PBEsol ΔSCF on r2SCAN+rVV10 geometries predicts that a surface Ru atom (bonded to O and 9 Ru, and to Zn of the adsorbate; 1.2 Å below the adsorbate-free surface's top heavy atom) beside intact adsorbed ZnEt2 on Ru(0001)-(2×2) with 0.25 ML of O in hcp sites (coverage 0.57 per nm²) (remark: its lab check passed, but had no case like this; at best metastable, as a reacted form is lower) has a Ru 3d5/2 core-level binding energy relative to E_F (calibrated against one experimental peak) of 279.99 eV and a Ru 3d5/2 core-level shift with respect to the substrate line of 0.00 eV.